Calculated properties

PaCl5 (C2/c), (010) surface
functional: r2SCAN+rVV10
surface energy per unit area: 0.1 J/m^2

SrV2O5 (Pmmn)
functional: Boltzmann equation in r2SCAN+U
remark: without scattering by spins
κL,max/κL,min at 300 K from the r²SCAN+U phonon BTE: 2.20
lattice thermal conductivity along the least conductive direction at 300 K (BTE, r2SCAN+U): 4.58 W/m-K
Tr(κph)/3 at 300 K from the phonon Boltzmann equation at the r2SCAN+U level: 7.25 W/m-K
average κ_lat (r2SCAN+U, 300 K, grain size 50 nm): 4.3 W/m-K

LaBi2O4I (P4/mmm)
functional: r2SCAN+rVV10
net magnetic moment μ: 0.0 μB per atom

HgCdO2 (C2/m)
functional: r2SCAN+rVV10
rigidity modulus: 23 GPa
Young modulus: 62 GPa

Y3SnN2 (P63/mmc)
functional: r2SCAN with the coupling to phonons
r2SCAN Sommerfeld coefficient: 3.51 mJ/(mol K²)

beta-InSe (P6_3/mmc)
functional: perturbation theory (r2SCAN)
optical dielectric constant (AMSET input): 7.1

Y2MgTe4 (Fd-3m)
functional: ensemble Monte Carlo (on r2SCAN's valleys corrected by HSE06)
relative decrease in electron velocity between the peak-velocity field and twice that field: 26 %
electron vd,max: 1.09 10⁷ cm/s
field strength at which the electron drift velocity rises to 90% of its maximum: 64 kV/cm
electron drift mobility in the field direction from Monte Carlo simulation: 170 cm²/(V s)
field Ep at the maximum of the electron velocity-field characteristic: 84 kV/cm
average electron energy at 100 kV/cm: 0.478 eV

Ta2CrB2 (P4/mbm)
functional: r2SCAN, from the optical spectrum
plasma frequency of the Drude term: 2.52 eV

AgZnInTe3 (I-42d), temperature: 300
functional: DFT (PBEsol)
largest principal value of the PBEsol BTE lattice thermal conductivity tensor at 300 K: 2.83 W/m-K
average κL at 300 K without isotope scattering (PBEsol, phonon BTE): 2.70 W/m-K
4ph share of the total scattering rate of heat-carrying phonons in a PBEsol phonon BTE calculation at 300 K: 25.6 %
mean free path at which the normalised cumulative κph reaches 0.5 at 300 K in PBEsol BTE calculations: 132.4 nm
lattice thermal conductivity along the a axis at 300 K from the Boltzmann transport equation with the PBEsol functional: 2.83 W/m-K
b-axis lattice thermal conductivity κ_lat at 300 K (PBEsol, phonon BTE): 2.83 W/m-K

NaMnSi2O6 (C2/c)
functional: r2SCAN+U
ρ: 3.59 g/cc
energy relative to competing phases: -15 meV/atom
experimental value: density = 3.51 g/cm³ (clinopyroxene)

HfVP (Pnma)
functional: r2SCAN meta-GGA
volume: 15 Å³/atom

Zr2Al3(100) slab (Fdd2)
functional: r2SCAN meta-GGA
work function: 3.9 eV